Ba₂Mg₂AsPO (Cmcm)
functional: SevenNet-l3i5 (machine-learned potential)
incompressibility: 41 GPa

europium hydride bromide (P4/nmm), (1 0 0) surface, 10.1 Å thick film
functional: DFT (r2SCAN)
maximum spin magnetic moment on a single atom: 6.598 Bohr magnetons

CaLa2Zn (Immm), (001) surface, 6.1 Å film
functional: r2SCAN+SOC
calculated bandgap energy: 0.00 eV

Gd₂CoAl₄Ge₂ (I4/mmm), (0 0 1) surface, 9.7 Å thick film
functional: vdW-DF2
remark: doubtful: it includes the strain energy of another functional's geometry
specific surface energy: 0.74 J/m2

Ta₅Nb₆Pd (Immm), (0 0 1) surface, 20.6 Å thick film
functional: hybrid DFT (HSE06)
density of states N(E) averaged over approximately EF ± 0.2 eV: 0.801 states/eV per atom

NbCoCuIn (F-43m), (1 1 0) surface, 4.3 Å thick film
functional: MACE-MPA-0 (machine-learned potential)
specific surface energy: 1.22 J/m2

Ga₆AlAs₇ (R3), neutral gallium vacancy (site 1 of 2), 42-atom host supercell
functional: DD-PBE0
remark: doubtful
calculated maximum bandgap in the neighbourhood of the Fermi energy: 0.674 eV
net magnetic moment of the simulation cell (spin only): 3 Bohr magnetons
maximum spin magnetic moment on a single atom: 0.218 Bohr magnetons

CaNiPd₃Ga₆ (P-6m2)
functional: r2SCAN+rVV10
remark: doubtful: it includes the strain energy of another functional's geometry
formation energy per atom: -0.58 eV/atom

Ta2Cr2MoFe (C2/m)
functional: DFT-PBEsol
formation energy per atom: -0.07 eV/atom

Cu₂SiTe₃ (Cc), iodine substituting for tellurium (site 3 of 3), 1-in-18 replacement
functional: DFT (r2SCAN)
substitution energy: 0.80 eV

Fr₄TiSe₄ (I-42m), neutral titanium vacancy, 36-atom host supercell
functional: DFT (r2SCAN)
net magnetic moment of the simulation cell (spin only): 4 Bohr magnetons

Au8Ag3In2 (Cmmm)
functional: SG4
density of states N(E) averaged over approximately EF ± 0.4 eV: 0.310 states/eV per atom

CaSb2O4 (C2/m), neutral O vacancy (site 4 of 4), 28-atom cell
functional: HSE06+D3(BJ)
calculated maximum bandgap in the neighbourhood of the Fermi energy: 1.342 eV
calculated E_LUMO − E_HOMO: 1.342 eV

Y₂Ir₄CuP₃ (P-4m2), carbon substituting for phosphorus (4-fold site), 1-in-12 replacement
functional: hybrid DFT (HSE06)
remark: doubtful: it includes the strain energy of another functional's geometry
substitution energy: 3.00 eV

V₂FeNiSn₂ (I-42d), (1 1 0) surface, 8.1 Å thick film
functional: DFT-PBEsol
remark: doubtful
specific surface energy: 2.06 J/m2

Be₂Ge₂PSb₃ (C2)
functional: DFT (r2SCAN)
polycrystalline shear modulus in the Voigt-Reuss-Hill approximation: 46.28 GPa
VRH Young's modulus: 112.1 GPa
Poisson's ratio (Hill): 0.211
vL (polycrystal): 5.025 km s⁻¹
vt (polycrystal): 3.042 km s⁻¹
elastic-constant Debye temperature TD: 350.9 K

TiNi₈ (I4/mmm), (1 0 0) surface, 14.9 Å thick film
functional: DFT-PBEsol
specific surface energy: 2.88 J/m2

CaRh₂GaSi (I4mm), (1 0 0) surface, 6.2 Å thick film
functional: DFT (r2SCAN)
⟨dNN⟩: 2.496 Å
slab thickness between the outermost nuclei: 4.344 Å
shortest interatomic distance d_min: 2.271 Å

RbZnP (P-6m2), (11-20) surface, 8.1 Å film
functional: DFT (r2SCAN)
VBM depth below vacuum: 3.47 eV

chalcopyrite CuBSe₂, platinum substituting for copper, 1-in-10 replacement
functional: DFT-PBEsol
remark: doubtful: the moment doesn't fit the electron count, so bands are partly filled on this k-mesh
net magnetic moment of the simulation cell (spin only): 0.554 Bohr magnetons
maximum spin magnetic moment on a single atom: 0.179 Bohr magnetons

In₂GaP₂As (P-3m1), neutral antisite indium on the phosphorus sublattice, 24-atom host supercell
functional: mBEEF
density of states N(E) averaged over approximately EF ± 0.4 eV: 0.347 states/eV per atom

BiB₂O₄F (P3₂), zinc substituting for boron (next to 1 F and 3 O), 1-in-6 replacement
functional: DFT (r2SCAN)
net magnetic moment of the simulation cell (spin only): 1 Bohr magnetons
maximum spin magnetic moment on a single atom: 0.422 Bohr magnetons

Sr₄SiGeO₈ (Pc)
functional: MS0
remark: doubtful: it includes the strain energy of another functional's geometry
formation energy per atom: -2.96 eV/atom

WMoPt₂ (Pm)
functional: DFT (r2SCAN)
density of states N(E) averaged over approximately EF ± 0.4 eV: 0.736 states/eV per atom

MoRh7 (Fm-3m), neutral Rh vacancy (next to 2 Mo and 10 Rh), 32-atom cell, Mo-rich
functional: DFT-PBEsol
E_f: 2.25 eV

MgRuIn₂ (Cmcm), osmium substituting for ruthenium, 1-in-6 replacement
functional: DFT (LDA)
remark: doubtful: it includes the strain energy of another functional's geometry
substitution energy: 0.66 eV

Pd₂SnP (Pnma), (0 1 0) surface, 9.2 Å thick film
functional: hybrid DFT (HSE06)
work function Φ: 4.69 eV

Ga₄As₃Bi (C2)
functional: DFT (r2SCAN)
calculated E_LUMO − E_HOMO: 0.000 eV

Ti3CuAl2 (P2/m), (001) surface, 13.7 Å film
functional: MACE-MPA-0 (machine-learned potential)
specific surface energy: 1.58 J/m2

RhCoP (P4/nmm), (100) surface, 8.7 Å film
functional: DFT (r2SCAN)
density of states N(E) averaged over approximately EF ± 0.2 eV: 0.930 states/eV per atom

W₄Te₇S (Pm)
functional: vdW-DF2
calculated bandgap energy: 0.00 eV

Nb₂V₃Al (R-3m), neutral antisite aluminum on the niobium sublattice, 24-atom host supercell
functional: vdW-DF2
density of states N(E) averaged over approximately EF ± 0.4 eV: 1.135 states/eV per atom